Calculated properties

DFT (r2SCAN) run on Ga2Se3 in I41md, neutral Se-on-Ga antisite, 40-atom cell, Ga-rich finished: defect formation energy = 4.53 eV
DFT (PBEsol) run on rhombohedral Ti3Ag3S8 in R-3m finished: ΔE_f = -0.87 eV/atom
DFT (PBEsol) run on Cd2Hg2S3Se in Pm finished: mean interatomic distance between cadmium and its 4 nearest neighbouring atoms = 2.546 angstrom
DFT (r2SCAN) run on orthorhombic Ba4Y4Sb3As in Amm2 finished: mean interatomic distance between antimony and its 4 nearest neighbouring atoms = 3.249 angstrom
HLE17 run on Au3InSbBi in P21/m, (100) surface, 14.8 Å film finished: N(E) within ~0.2 eV of E_F = 0.430 states/eV per atom
TASK run on (110)-oriented tetragonal AuGeP2 surface in I-42d, film thickness 5.9 Å finished: N(E) within ~0.2 eV of E_F = 0.566 states/eV per atom
r2SCAN+rVV10 run on thortveitite (Sc2Si2O7) in C2/m, C substituting for Si, 1 in 6 finished: ΔE_sub = 6.60 eV
DFT (r2SCAN) run on beta-Zn3As2O6 (remark: doubtful) finished: m_e* = 0.94 m₀
DFT (PBEsol) run on rhombohedral NaTmS2 in R-3m, Tm-site Zr, 25% Zr substitution finished: cell length a = 3.871 angstrom, lattice parameter c = 19.69 angstrom, average nearest-neighbor distance at the 6-coordinate dopant site = 2.585 angstrom, change in cell volume per atom = -1.476 %
HSE06+D3(BJ) run on monoclinic ordered NiSe1.5S0.5 in C2/m finished: computed bandgap = 0.00 eV
DFT (r2SCAN) run on tetragonal VCr3 in P4/mmm, neutral vanadium vacancy defect, 32-atom supercell finished: N(E) within ~0.4 eV of E_F = 0.742 states/eV per atom
SG4 run on rock salt InP in Fm-3m, P-site Ge, 1 out of 16 finished: ΔE_sub = 0.55 eV
HISS run on (010)-oriented monoclinic Sc2Ge2Se5 surface in Cm, film thickness 8.2 Å (remark: doubtful: it includes the strain energy of another functional's geometry) finished: surface energy γ = 0.27 J m⁻²
r2SCAN+D3(BJ)-ATM run on MoReS4 in Pm finished: computed direct band gap = 0.679 eV
GW (G₀W₀@r2SCAN) run on MgAl2O4 spinel finished: computed width of the largest electronic gap close to E_F = 8.127 eV, computed occupied-unoccupied gap = 8.127 eV
DFT (r2SCAN) run on (100)-oriented tetragonal Y2AuSi2 surface in P4/mbm, film thickness 10.2 Å finished: N(E) within ~0.2 eV of E_F = 0.485 states/eV per atom
PET-MAD-S 1.6 (machine-learned potential) run on O3-type NaTiS2, neutral Ti vacancy defect, 28-atom supercell, referenced to the pure elements finished: defect formation energy = 3.03 eV
DFT (PBEsol) run on trigonal CoAuSn2 in P-3m1, Au-site Cu, 25% Cu substitution finished: N(E) within ~0.4 eV of E_F = 0.613 states/eV per atom
DFT (PBEsol) run on TiHf2NbC4 in R3m, (11-20) surface, 6.4 Å film finished: surface energy γ = 3.69 J m⁻²
AM05+U run on rhombohedral Gd6MoO12 in R-3 finished: largest local spin magnetic moment μ_spin = 6.859 μ_B
r2SCAN+rVV10 run on (001)-oriented orthorhombic Ni5GeAs2 surface in Immm, film thickness 16.8 Å finished: work function φ = 5.09 eV
HSE12 run on La4N2O3 in C2/m, (010) surface, 5.5 Å film finished: electron affinity χ = 1.57 eV
mBEEF run on Y3Al2 in P4/mbm, neutral H interstitial, 30-atom cell, Al-rich (remark: doubtful: it includes the strain energy of another functional's geometry) finished: defect formation energy = -0.92 eV
r2SCAN+D3(BJ)-ATM run on (100)-oriented tetragonal Ag3Sn surface in I4/mmm, film thickness 4.2 Å finished: surface energy γ = 0.96 J m⁻²
vdW-DF2 run on tetragonal BaCu6As2 in P4/mmm, As-site P, 1 out of 8 finished: N(E) within ~0.4 eV of E_F = 0.280 states/eV per atom
DFT (r2SCAN) run on ZrCu5Al7 in C2, neutral Al vacancy (next to 5 Al, 5 Cu and 2 Zr), 26-atom cell, from the pure elements finished: defect formation energy = 1.53 eV
DFT (r2SCAN) run on hexagonal TaWIr6 in P-6m2, neutral interstitial H, 24-atom supercell, referenced to the pure elements finished: defect formation energy = 0.93 eV
hybrid DFT (HSE06) run on (0001)-oriented trigonal Fe2Ga3 surface in P-3m1, film thickness 9.8 Å finished: N(E) within ~0.2 eV of E_F = 0.326 states/eV per atom, spin polarisation in the vicinity of the Fermi level = -16.22 %, largest local spin magnetic moment μ_spin = 3.077 μ_B
DFT (PBEsol) run on (110)-oriented polar orthorhombic ZrO2 surface, film thickness 7.3 Å finished: surface energy γ = 1.47 J m⁻²; vs experimental value: ZrO2 (monoclinic, P21/c): mean surface energy 3.4 J/m² (surface enthalpy, anhydrous surface, averaged over facets, calorimetry on nanoparticles)
hybrid DFT (HSE06) run on (101)-oriented tetragonal GdFe2B2 surface in I4/mmm, film thickness 6.7 Å (remark: doubtful: it includes the strain energy of another functional's geometry) finished: surface energy γ = 1.44 J m⁻²
r2SCAN+D4 run on monoclinic AgNCO in P2_1/m, freestanding sheet, 2L finished: computed bandgap = 3.23 eV
DD-r2SCANH run on triclinic InGa6P7 in P1, neutral Ga vacancy defect (site 2 of 3), 28-atom supercell finished: computed width of the largest electronic gap close to E_F = 1.411 eV, computed occupied-unoccupied gap = 0.000 eV, largest local spin magnetic moment μ_spin = 0.241 μ_B